{"formula": "β-Si3N4(0001) surface with 6.0 Si-H and 6.0 NH groups per nm²", "case": "etch step (*N)2(*NH)SiH + HF(g) + H2O(g) → (*N)2SiHF···*NH2 + H2O(g) (HF adding across the Si-N back bond (to *NH), with H2O as the proton's relay), 1.50 nm² surface cell", "xc": "rev-vdW-DF2//r2SCAN+rVV10", "remark": "r2SCAN+rVV10 missed its lab check on barriers; a lower path may exist", "energy barrier from the adsorbed reactants to the transition state [eV]": 1.04, "saddle-point energy relative to the separated-reactant asymptote [eV]": 0.11, "reverse barrier from the adsorbed products [eV]": 0.41}